- H adatom on Rh(111) with 1.9 MeCp per nm² preadsorbed, 1.57 nm² cell: RPBE//rev-vdW-DF2 (remark: the same calculation in rev-vdW-DF2 missed its lab check on clean surfaces) ΔE_form, H2(g) reference -0.26 eV
- SiH2C(CH3)(NCH3)2(ads) on the mixed Ni–Si termination of NiSi(010) (unit cell edges b < a < c): RPBE//rev-vdW-DF2 (remark: the same calculation in rev-vdW-DF2 missed its lab check) ΔE_f [CH4(g)/NH3(g)/SiH4(g)/H2(g) reference] 4.76 eV
- W on Ga's site near the interface of amorphous Al2O3 on amorphous InGaZnO4, 0.6 Å into the amorphous InGaZnO4 from interface 2, at a site bonded to 5 O, Fermi level at the VBM of amorphous InGaZnO4, against bcc W and α-Ga: HSE06 (remark: one site in one model; an unsure charge correction; a hybrid's energy for a metal is a doubtful reference; not checked against measurements) defect formation energy in charge state +2 -5.07 eV
- interstitial O in non-crystalline In2O3, at a site where it rests at charge 0 as a peroxide ion, with O bonded to In at 2.17 Å, In at 2.46 Å, In at 2.46 Å, and O bonded to In at 2.12 Å, In at 2.22 Å, Fermi level at the conduction band minimum, against ½O2: HISS (remark: a learned potential made the glass; not checked against measurements, and a related check on crystals missed; a single hole may be bound too weakly; one site in one model; may include the glass's own relaxation) formation energy in charge state -1 -0.10 eV
- H_i near the SiO2/Al0.25Ga0.75N interface, both polar faces of Al0.25Ga0.75N, 2.4 Å into the amorphous SiO2 from interface 1, the metal face, (0001), of Al0.25Ga0.75N against SiO2, bonded to 1 O at charge +1, bonded to 1 Al + 1 Si at charge -1, Fermi level at the VBM of Al0.25Ga0.75N, against H2 molecules: r²SCAN (remark: one site in one model; not checked against measurements) defect formation energy in charge state +1 -1.99 eV
- NbSi2 (P6_222, #180), neutral Si monovacancy, rich limits set by the pure elements or spontaneous vacancies, ignoring other compounds: PBEsol on r2SCAN geometries (remark: not checked against measurements) formation energy in the Nb-rich limit 1.78 eV, formation energy in the Si-rich limit 2.77 eV
- V_O defect in amorphous Ga-Sn-Zn oxide, Ga/Sn/Zn = 1/2/4, mean over sites, Fermi level at the conduction band minimum, against ½O2: HSE06 (remark: a learned potential made the glass; not checked against measurements) formation energy in charge state +2 3.33 eV
- O(ads) on HfN(100), Hf/N-terminated: RPBE//rev-vdW-DF2 (remark: the same calculation in rev-vdW-DF2 missed its lab check) formation energy with H2O(g) and H2(g) as reference states -1.15 eV
- CH2 adsorbed on Mo(110) precovered with 12.5 CO per nm², 1.12 nm² cell: RPBE//rev-vdW-DF2 (remark: the same calculation in rev-vdW-DF2 missed its lab check on clean surfaces) formation energy with CH4(g) and H2(g) as reference states 2.09 eV, coverage-induced change in adsorption energy from the clean surface (positive if weaker) 1.38 eV
- Al_Zr near the a-ZrO2/a-Al2O3 interface, 2.7 Å into the amorphous ZrO2 from interface 1, at a site bonded to 8 O, Fermi level at the VBM of amorphous ZrO2, against fcc Al and hcp Zr: r²SCAN (remark: one site in one model; not converged with the cell's size; not checked against measurements) defect formation energy in charge state -1 4.95 eV
- CH3C(C)C(C)CH2 adsorbed on RuAl(110) exposing both Al and Ru atoms: rev-vdW-DF2 (remark: this method missed its lab check) formation energy with CH4(g) and H2(g) as reference states 5.93 eV
- (CH3)3CN adsorbate on the aluminum-terminated (110) face of Al3Ta already covered by 17.2 additional aluminum atoms per square nanometer, 1.4 nm² cell: r2SCAN+rVV10//rev-vdW-DF2 (remark: the same calculation in rev-vdW-DF2 missed its lab check on clean surfaces) formation energy taking CH4(g), NH3(g) and H2(g) as reference states 1.59 eV, coverage-induced change in adsorption energy from the clean surface (positive if weaker) -0.33 eV
- WCl adsorbed on the I-precovered (4.8 nm⁻²), Si-terminated (112) surface of tetragonal WSi2, 1.24 nm² cell: optB88-vdW//rev-vdW-DF2 (remark: the same calculation in rev-vdW-DF2 missed its lab check on clean surfaces) ΔE_f (vs. W(s), HCl(g), H2(g)) -0.33 eV, coverage-induced change in adsorption energy from the clean surface (positive if weaker) 0.78 eV
- interstitial O near the interface of amorphous HfO2 on amorphous Al2O3, 4.9 Å into the amorphous Al2O3 from interface 1, bonded to 2 Al + 1 O at charge 0, bonded to 3 Al at charge -2, Fermi level at the VBM of amorphous HfO2, against O2 molecules: HISS (remark: one site in one model; the defect moves or rebonds away from this site; not converged with the cell's size; its depth differs with its charge; not checked against measurements) defect formation energy in charge state -1 3.95 eV, defect formation energy in charge state -2 6.29 eV
- interstitial O near the interface of amorphous HfO2 on amorphous In3GaZn2O8, 5.4 Å into the amorphous In3GaZn2O8 from interface 2, bonded to 2 O at charge +2, bonded to 2 In + 1 Zn at charge -2, Fermi level at the VBM of amorphous In3GaZn2O8, against O2 molecules: HISS (remark: one site in one model; includes a wider rearrangement of the stack; the defect moves or rebonds away from this site; not converged with the cell's size; its depth differs with its charge; not checked against measurements) defect formation energy in charge state -1 3.25 eV, defect formation energy in charge state -2 4.53 eV
- O replacing N near the interface of a SiO2 overlayer on Si3N4, 0.5 Å into the amorphous Si3N4 from interface 2, at a site bonded to 3 Si, Fermi level at the VBM of amorphous Si3N4, against O2 molecules and N2 molecules: r²SCAN (remark: one site in one model; not checked against measurements) defect formation energy in charge state +1 -3.20 eV, defect formation energy in charge state 0 -1.68 eV, defect formation energy in charge state -1 0.43 eV